First-principles data

B1 zirconium nitride by PBE (remark: doubtful: it includes the strain energy of another functional's geometry) -> ΔHf -1.8 eV atom⁻¹ [experiment: formation enthalpy = -87 kcal/mol (298 K)]